* SnSO [P2₁3]: TPSS onset energy of strong light absorption (abs. coeff. 10/μm) 1.955 eV, optical reflectance for 589 nm light 29.82 %, refractive index at a wavelength of 589 nm 3.313, refractive index at a wavelength of 193 nm 2.508, Im(ñ) at 193 nm 1.853
* calcium orthovanadate (Ca₃V₂O₈) [R3̄m]: revTPSS onset energy of strong light absorption (abs. coeff. 10/μm) 4.031 eV, optical reflectance for 589 nm light 14.46 %, refractive index at a wavelength of 589 nm 2.227, Im(ñ) at 589 nm 0.000, refractive index at a wavelength of 193 nm 2.111, Im(ñ) at 193 nm 0.900 [observed: Ca3V2O8 (R3c): refractive index = 1.89 (single crystal)]
* NaCl-type potassium bromide: DFT-r2SCAN onset energy of strong light absorption (abs. coeff. 10/μm) 5.975 eV, optical reflectance for 589 nm light 5.991 %, refractive index at a wavelength of 589 nm 1.648, Im(ñ) at 589 nm 0.000, refractive index at a wavelength of 193 nm 2.110, Im(ñ) at 193 nm 0.210 [observed: refractive index = 1.56 (at 632 nm)]
* beryllium sulfide (BeS) [P4₂/mnm]: DFT-HSE06 onset energy of strong light absorption (abs. coeff. 10/μm) 6.490 eV, optical reflectance for 589 nm light 14.46 %, refractive index at a wavelength of 589 nm 2.227, Im(ñ) at 589 nm 0.000, refractive index at a wavelength of 193 nm 3.284, Im(ñ) at 193 nm 0.115
* argutite (germanium dioxide): DFT-PBEsol onset energy of strong light absorption (abs. coeff. 10/μm) 4.196 eV, optical reflectance for 589 nm light 14.11 %, refractive index at a wavelength of 589 nm 2.204, Im(ñ) at 589 nm 0.006, refractive index at a wavelength of 193 nm 2.334, Im(ñ) at 193 nm 0.521 [observed: refractive index = 2.05 (tetragonal, rutile)]
* In2Sb4O8BrCl [I4/mmm]: rMS-RPBEl onset energy of strong light absorption (abs. coeff. 10/μm) 3.102 eV, optical reflectance for 589 nm light 20.82 %, refractive index at a wavelength of 589 nm 2.675, Im(ñ) at 589 nm 0.082, refractive index at a wavelength of 193 nm 1.834, Im(ñ) at 193 nm 1.851
* CsHg2TlTe2Se2 [C2]: DFT-r2SCAN onset energy of strong light absorption (abs. coeff. 10/μm) 1.921 eV, refractive index at a wavelength of 193 nm 1.620, Im(ñ) at 193 nm 1.526
* HfSn₂GeO₈ [Immm]: DFT-r2SCAN onset energy of strong light absorption (abs. coeff. 10/μm) 4.633 eV, optical reflectance for 589 nm light 12.12 %, refractive index at a wavelength of 589 nm 2.068, Im(ñ) at 589 nm 0.000, refractive index at a wavelength of 193 nm 2.417, Im(ñ) at 193 nm 0.463